First-principles data

Crystal  Symmetry  experiment  Functional  Remark  Result
Ba2AuBi6  Fm-3m  -  r2SCAN+rVV10  -  bulk modulus K 48 GPa
KLaEuF6  P-6  -  r2SCAN  the magnetic order is undecided  site magnetic moment (max.) 6.77 μB; saturation magnetization 0.60 T; energy of the lowest non-ferromagnetic order relative to the ferromagnetic state 0.0 meV per magnetic atom
Ca3AuN  Pm-3m  -  r2SCAN+rVV10  -  magnetization M 0.00 Bohr magnetons per atom
VTcOF5  P2/c  -  r2SCAN+U  -  magnetization M 0.00 Bohr magnetons per atom
maslovite (BiPtTe)  -  BiPtTe (maslovite, Pa-3): density 11.81 g/cm³  r2SCAN  -  ρ_calc 11.62 g/cm3; E_hull (compound itself excluded from the hull) -12 meV atom⁻¹; E_coh 3.78 eV atom⁻¹; DOS(EF) 0.47 per eV per atom
PtCuB  Fddd  -  r2SCAN  -  magnetization M 0.00 Bohr magnetons per atom
Si2Br5  P-1  -  r2SCAN+D4  -  heat of formation -0.61 eV atom⁻¹
Zr2In  Cmmm  -  r2SCAN  -  site magnetic moment (max.) 0.47 μB; saturation magnetization 0.13 T; spin polarization ratio at the Fermi energy (absolute value) 37 %; energy of the lowest non-ferromagnetic order relative to the ferromagnetic state 5 meV per magnetic atom
CaMn3Al4O12  Im-3  -  r2SCAN+U  -  bulk modulus K 219 GPa
KPd3  Pm-3m  -  r2SCAN  -  heat of formation 0.33 eV atom⁻¹
SrLaMnO4  I4mm  -  r2SCAN  -  ρ_calc 6.10 g/cm3; E_hull (compound itself excluded from the hull) -1 meV atom⁻¹; E_coh 5.92 eV atom⁻¹; DOS(EF) 0.14 per eV per atom
LiCaGe2  Pnma  -  PBE  -  heat of formation -0.52 eV atom⁻¹